PBEsol ΔSCF on r2SCAN+rVV10 geometries predicts that an O atom (bonded to C, and to Al of the surface) of intact adsorbed hexafluoroacetylacetone (enol) on amorphous Al2O3 with 7.2 F atoms/nm² (surface coverage 0.90 nm⁻²) (remark: its lab check passed, but had no case like this; one small patch, and a learned potential made the glass; the surface is metastable, as it has a lower form) has an O 1s core-level binding energy (CLBE, from the surface's pre-adsorption vacuum level, aligned to one measured peak) of 539.29 eV and a ΔEB(O 1s) relative to the substrate line of 1.55 eV.
r2SCAN with half a core hole gives an O atom (neighbours Ga at 1.83 Å (which has 4 O), Ga at 1.92 Å (5 O), In at 2.40 Å (6 O)) in amorphous mixed oxide of indium, gallium and zinc in the atomic proportions 2:3:1 (quenched structure 4, no defects, broadening of 1 eV, energy axis shifted so the ZnO peak matches experiment) (remark: such values missed their lab check; a learned potential made the glass) a rising-edge energy at 0.25 Mb in the O K-edge absorption spectrum of 532.01 eV, an O K-edge XAS centroid (528–548 eV) of 538.90 eV, a photon energy of the 1st of 4 absorption maxima at the oxygen K edge of 534.3 eV, a hν at the 2nd of 4 O K-edge absorption maxima of 537.5 eV, an E_peak (O K-edge absorption, peak 3 of 4) of 540.4 eV and an O K-edge XAS peak position (4th of 4 peaks) of 546.4 eV.
HISS gives a regular Si-O bond near the interface of monoclinic HfO2(001) on amorphous SiO2 (0.6 Å into the amorphous SiO2 from interface 1, total charge 0, reaction: Si-O + HCl → Si-Cl + H-O) (remark: one path at one site in one model; the bonds that change differ from those named; an end point may not be fully relaxed; not checked against measurements) a forward energy barrier of 2.30 eV, a reverse activation energy of 0.84 eV and a reaction energy, ΔE of 1.45 eV.
ωB97M-V/C-PCM//B3LYP-D4 predicts that aqueous-phase silicon–nitrogen bond scission by two HF in silicon nitride modeled as the Si(NH2)2(OH)-N(SiH3)2 cluster (3 additional explicit water molecules, 1 M preassociated etchant, associative pathway) (remark: this method missed its lab check) has a relative free energy ΔG of the adduct INT3 at 25 °C with the separated reactants as reference of -98.7 kJ/mol, a fourth transition-state free energy with respect to infinitely separated reactants (2 hydrogen transfers, 25 °C) of -32.7 kJ/mol, a ΔG of adduct intermediate IM4 with respect to the separate reactants at 25 °C of -33.8 kJ/mol, a Gibbs free energy of TS5 (H transfer) relative to the separated reactants at 25 °C of -25.5 kJ/mol, a Gibbs free energy of the fifth intermediate (adduct) relative to the separated reactants at 25 °C of -38.0 kJ/mol and a Gibbs free energy of TS6 (Si-N bond cleavage) relative to the separated reactants at 25 °C of -35.3 kJ/mol.
HSE06-D3(BJ)//r2SCAN+rVV10 gives the reaction H* + H* → H2(g) (recombinative desorption) at neighbouring atoms of two dimers in one row (Si-H and Si-H) on H-covered Si-on-Ge(001)-2×1 (one Si top layer) (2.56 nm² simulation cell) (remark: r2SCAN+rVV10 missed its lab check on barriers) an E_act of 2.34 eV, a reverse activation energy from the adsorbed products of 0.10 eV and a max(Ej − Ei) over all states i and later states j of the reaction path, including the desorbed state of 2.34 eV.
r2SCAN+rVV10 gives polar orthorhombic ZrO2 (space group Pca2_1) with 9.38% of the cations replaced by Sc and 9.38% by V (unstressed, one Zr26Sc3V3O64 SQS, uniform polarization inversion, polar → tetragonal → reversed polar) a volume per cation site at the transition state of 33.42 Å3 and a calculated band gap Eg (at the transition state) of 2.34 eV.
r2SCAN on r2SCAN+rVV10 geometries predicts that a surface O atom (bonded to 3 Zr, and to Si of the adsorbate; 0.9 Å below the adsorbate-free surface's top heavy atom) beside the adsorbed product of the step O-H* + SiH2Cl2 → O-SiH2Cl* + HCl on hydroxylated (-111) face of monoclinic-phase ZrO2 bearing 4.5 bridging OH groups per square nanometer (surface coverage 0.75 nm⁻²) (remark: the product may have lower forms) has a ground-state partial charge on O from Bader analysis of -1.50 e and an O Bader charge (core-hole state, incl. hole charge) of -0.91 e.
r2SCAN+rVV10 predicts that P21/c monoclinic ZrO2 with cation-site Y (6.25%) and anion-site H (3.12%) (zero pressure, one Zr30Y2O62H2 SQS) (remark: not checked against measurements) has a tr(ε∞)/3 of 4.82.
r2SCAN+rVV10//rev-vdW-DF2 predicts that IrCl3 adsorbed on the Ir(111) surface precovered with 7.8 × 10^14 CH3/cm² (periodic surface cell of 1.03 square nanometres) (remark: the same calculation in rev-vdW-DF2 missed its lab check on clean surfaces) has an adsorption energy (negative values indicate binding) of -2.85 eV.
HISS predicts that the As-C pair (As_Ge–C_Ge) in diamond-cubic Ge (spin magnetic moments of 1 and 0 μB in charge states 0 and -1, respectively) (remark: the pair isn't bound at some charges) has a mass-weighted lattice relaxation ΔQ between the 0 and -1 charge states of 1.52 amu^½ Å and a maximum atomic displacement between charge states 0 and -1 of 0.14 Å.
transition-state theory on HSE06-D3(BJ)//r2SCAN+rVV10 with a CCSD(T) cluster correction predicts that the reaction O-H* + BCl3 + H2O → O-BCl2* + HCl + H2O (first ligand exchange) on OH-terminated α-cristobalite SiO2(101) with 4.9 OH nm⁻² as single silanols (computational cell spanning 1.63 nm^2) (remark: r2SCAN+rVV10 missed its lab check on barriers; the products lie above the transition state) has a common logarithm of the barrier-crossing rate constant in s⁻¹, starting from an intermediate, T = 100 °C of 7.7, a common logarithm of the barrier-crossing rate constant in s⁻¹, starting from an intermediate, T = 200 °C of 9.1, a common logarithm of the barrier-crossing rate constant in s⁻¹, starting from an intermediate, T = 300 °C of 9.9 and a common logarithm of the barrier-crossing rate constant in s⁻¹, starting from an intermediate, T = 400 °C of 10.6.
r²SCAN gives an O atom (bonded to 1 In, 1 Ga and 2 Zn; 2.52 Å from the defect) at an O vacancy holding one H (charge -1; as H on metal; the missing O was bonded to 2 In and 2 Zn; nearest metals Zn at 1.7 Å, In at 1.8 Å, Zn at 2.0 Å, In at 2.4 Å and In at 3.5 Å) in amorphous mixed oxide of indium, gallium and zinc in the atomic proportions 2:1:3 (remark: such values missed their lab check; a learned potential made the glass; it may ionize in a larger cell; metals trap two of the electrons, and in HSE06 such forms are almost never as stable as charge +1) a ¹⁷O C_Q of -2.81 MHz and an electric-field-gradient (EFG) asymmetry η of 0.62.
rev-vdW-DF2 predicts that dissociation of adsorbed TaF5 into TaF4* and F* on Si-terminated TaSi2(10-12) bearing 3.9 N(CH3)2 per nm² (periodic surface cell of 1.53 square nanometres) (remark: this method missed its lab check on clean surfaces' barriers; the layer rearranges into a higher form than its reference, and a lower one may exist) has a barrier height from the adsorbed reactant to the transition state of 1.13 eV and a transition-state energy referenced to the vapor-phase reactant of 0.79 eV.
DD-RSH-CAM gives As in an interstitial position in ordered Mg0.5Zn0.5Se (P-4m2) (atomically ordered alloy) (remark: a lower state may be missing; this method missed its lab check) a lowest stable defect charge state of -1 e.
r²SCAN gives Ru (Fm-3m) (relaxed [100] tensile loading at a fixed hydrostatic pressure of −2 GPa, stress and strain measured from equilibrium at that pressure) (remark: past the first instability in r2SCAN) a strain perpendicular to both the pulling direction and [010] at 22.5% axial extension of -4.9 %, a strain perpendicular to both the pulling direction and [010] at 25% axial extension of -5.3 %, a strain perpendicular to both the pulling direction and [010] at 27.5% axial extension of -5.8 % and a strain perpendicular to both the pulling direction and [010] at 30% axial extension of -6.2 %.
GGA-PBEsol gives perovskite SrHfO3 with 1 Cd for Sr in 8 formula units (stress-free, space group P-4m2) (remark: not checked against measurements) a lowest Γ-point optical phonon frequency (40-atom cell, no LO-TO splitting) of 42 cm⁻¹ and a max. optical phonon freq. at Γ (40-atom cell, no NAC) of 811 cm⁻¹.
HSE06-D3(BJ)//r2SCAN+rVV10 predicts that the ligand transfer F* + SiFCl3 → Cl* + SiF2Cl2, which hands Cl to a top Hf atom (originally bonded to 5 F and 3 O) on fluorinated (-111) facet of m-HfO2 carrying 18.3 F per square nanometre (in-plane supercell area: 1.31 nm2) (remark: not checked against measurements; the starting site has a lower form; the surface is metastable, as it has a lower form) has an E_ads before reaction (negative = bound) of -0.65 eV, an E(adsorbed products) − E(separated reactants) of -0.21 eV and a reaction energy with the surface in its lowest-energy configuration found, separated reactants to separated products of -0.18 eV.
r2SCAN-D4/SMD//B3LYP-D4 predicts that the aqueous cleavage of the Si-Si bond of SiH(OSiH3)(SiH3)-SiH3 (a cluster model of silicon's native oxide) by water (helped by H3PO4) (with 3 extra explicit water molecules and 1 M etchant, via an associative route) (remark: this method missed its lab check) has a Gibbs energy change ΔG for forming the prereaction complex from the separated reactants at 25 °C of 23.2 kJ/mol, a Gibbs free energy difference ΔG at 25 °C of transition state 1 (Si-O formation accompanied by H transfer) with respect to the sum of the isolated reactants of 105.8 kJ/mol, a free-energy difference at 25 °C (first intermediate, an adduct, minus separated reactants) of 90.3 kJ/mol, a G(TS2) − G(separated reactants) for the Si–Si bond-breaking step at 25 °C of 120.4 kJ/mol, a ΔG(IM2) relative to isolated reactants (bond cleaved, new group on central atom, T = 25 °C) of 80.6 kJ/mol and a relative Gibbs energy of the post-reaction complex (25 °C, separated reactants as zero) of -70.4 kJ/mol.
ωB97M-V//ωB97X-D3(BJ) predicts that the gas-phase protolysis IrCl3 + HN(CH3)2 → Ir(N(CH3)2)Cl2 + HCl (remark: this method missed its lab check on transition metals' reaction enthalpies; strong spin-orbit coupling is left out) has a ΔHr(T = 298 K) of -64.6 kJ/mol, a Gibbs free energy of reaction at 100 °C and 1 bar of -50.1 kJ/mol, a Gibbs free energy of reaction at 200 °C and 1 bar of -46.1 kJ/mol, a Gibbs free energy of reaction at 300 °C and 1 bar of -42.3 kJ/mol and a Gibbs free energy of reaction at 400 °C and 1 bar of -38.6 kJ/mol.
r²SCAN gives O at an interstitial site in the Σ3(111)[1-10] symmetric tilt grain boundary of bcc Mo (boundary area 0.17 nm² per oxygen atom, laterally clamped tension normal to the boundary at 0 K, bicrystal with 30 sites, least width 4.5 Å, boundary spacing 14 Å, clean bicrystal length as gauge length, tension counted positive) (remark: not fully relaxed) a tensile stress at 15% strain of 11.8 GPa and a tensile stress at 18% strain of 10.8 GPa.
binary-encounter-Bethe (BEB) theory on G0W0 levels//ωB97X-D3(BJ) predicts that gaseous AlBr2I (name: dibromoiodoaluminium) (remark: not checked against measurements) has a k_ion (Maxwellian electrons, kBT = 2 eV) of 5.5e-16 m³/s, a k_ion (Maxwellian electrons, kBT = 3 eV) of 4.6e-15 m³/s, a k_ion (Maxwellian electrons, kBT = 5 eV) of 2.9e-14 m³/s and a k_ion (Maxwellian electrons, kBT = 10 eV) of 1.4e-13 m³/s.
DD-PBE0 on r2SCAN geometries gives W dissolved interstitially in a-SiCN:H with 39% H (most stable site in each amorphous cell, cell-averaged) (remark: not checked against measurements; the glass is a bond-switching model; this method may prefer other sites) an ε(3+/2+) − Ev of 0.52 eV.
HISS gives molecular H2 at an interstitial site in a-In-Ga-O (In:Ga atomic ratio 1:2) (remark: a learned potential made the glass; not checked against measurements) a standard deviation across sites next to voids of the minimum single-jump diffusion barrier of H2 (q = 0) of 0.50 eV.
ωB97M-V/SMD//B3LYP-D4 gives F⁻-induced Si–O bond scission of Si(OH)3-OH in water (etchant at 1 mol/L, no additional explicit waters, associative path) (remark: this method missed its lab check; with so few waters the barrier may be far off) a Gibbs free energy barrier at 25 °C (largest rise from the reactants or any preceding minimum) of 62.1 kJ/mol and a per-bond log10 TST rate (rate in s⁻¹) for 1 M etchant at T = 25 °C of 1.9.